{"compound": "Ta2MoGe2Si4", "space_group": "C2, no. 5", "system": "under 12 GPa", "method": "DFT (r2SCAN)", "density of electronic states g(E) within roughly 0.2 eV on either side of the Fermi level [states/eV per atom]": 0.289}
{"compound": "In4PAsSb2", "space_group": "Amm2, no. 38", "system": "under 1 GPa", "method": "B3PW91", "remark": "doubtful: the run may have ended in a false, metastable or unconverged electronic or spin state", "computed energy band gap [eV]": 0.30}